DFT results

* one Hf atom adsorbed on a monolayer of h-BN: r2SCAN+rVV10 shortest adatom–N bond length at the saddle point of the hop with the lowest activation energy 2.38 Å, height above the topmost atom of the clean surface at the saddle point of the lowest-barrier hop 2.40 Å, net Bader charge at the saddle point of the lowest-energy hopping path 0.35 e, adatom spin moment magnitude (Hirshfeld) at the lowest-barrier hopping saddle point 1.45 μB